DFT results

compound; space group; system; theory; remark; lowest principal value of the migration dipole tensor, P_saddle − ⟨P_ground⟩ with the ground state averaged over its orientations (positive when it dilates the lattice) [eV]; middle principal value of the elastic dipole difference between the transition state and the orientational average of the ground state, positive for expansion [eV]; largest principal value of the saddle-point elastic dipole tensor relative to the orientationally averaged ground-state dipole tensor (positive for lattice expansion) [eV]
monoclinic HfO2; P21/c; Ti migration by the interstitial mechanism, path: the lowest for long-range travel along one line, charge +4; DFT (r2SCAN); "a rival form or path lies close; not checked against measurements"; 0.4; 7.4; 21.3
IGZO; P2/m; iron interstitial migration, with its cations ordered, path: the lowest for long-range travel along one line, charge +3; DFT (r2SCAN); "the supercell may bias an open shell's anisotropy; not checked against measurements"; -4.3; 0.2; 5.9
fluorite-type CoSi2; Fm-3m; Pt migration by the vacancy mechanism, path: the lowest for long-range travel, on Co's site, paired with a vacancy of Co; DFT (r2SCAN); "a rival form or path lies close; not checked against measurements"; 6.0; 7.0; 11.5
bixbyite indium(III) oxide; Ia-3; helium interstitial migration, path: the lowest for long-range travel, charge 0; DFT (r2SCAN); not checked against measurements; -0.6; 3.6; 4.9
4H-silicon carbide; -; silicon-vacancy-assisted migration of silicon-site gallium, path: the lowest for long-range travel within one plane, charge -1; DFT (r2SCAN); "a rival form or path lies close; the pair may not be bound; the supercell may bias an open shell's anisotropy; not checked against measurements"; 5.4; 8.6; 32.0
hexagonal close-packed ruthenium metal; -; ruthenium-vacancy-assisted migration of ruthenium-site manganese, path: the lowest for long-range travel; DFT (PBEsol); "a rival form or path lies close; this method missed its lab check"; -1.9; 0.3; 9.6
zinc-blende GeSi; F-43m; nitrogen interstitial migration, an ordered alloy, path: the lowest for long-range travel, charge -1; DFT (r2SCAN); not checked against measurements; -13.7; 0.5; 11.9
beta-Si3N4; P63/m; Ag migration by the interstitial mechanism, path: the lowest for long-range travel along one line, charge +1; hybrid DFT (HSE06); not checked against measurements; -0.3; 0.3; 0.3
ZB gallium(III) arsenide; -; gallium-vacancy-assisted migration of gallium-site silicon, path: the lowest for long-range travel, charge -2; DFT (PBEsol); the same calculation in r2SCAN missed its lab check; -3.8; -1.8; 4.4
wurtzite GaN; P63mc; Ca migration by the interstitial mechanism, path: the lowest for long-range travel within one plane, charge +2; DFT (r2SCAN); not checked against measurements; -6.8; -6.6; 19.6
argutite (germania); -; oxygen-vacancy-assisted migration of oxygen-site nitrogen, path: the lowest for long-range travel, charge +1; DFT (r2SCAN); "a rival form or path lies close; not checked against measurements"; -9.9; 3.6; 10.0
silicon-I; -; silicon-vacancy-assisted migration of silicon-site nitrogen, path: the lowest for long-range travel, charge -1; hybrid DFT (HSE06); the same calculation in r2SCAN missed its lab check; -15.1; 8.4; 19.9